{"compound": "gaseous Si2H5(NiPr2)", "system": "name: (diisopropylamino)disilane", "method": "G0W0@ωB97X-D3(BJ)//ωB97X-D3(BJ)", "remark": "not checked against measurements", "binding energy of occupied level 21 counted down from the HOMO, degenerate levels counted once [eV]": 22.4, "binding energy of occupied level 22 counted down from the HOMO, degenerate levels counted once [eV]": 23.4, "binding energy of occupied level 23 counted down from the HOMO, degenerate levels counted once [eV]": 25.0, "binding energy of occupied level 24 counted down from the HOMO, degenerate levels counted once [eV]": 27.8}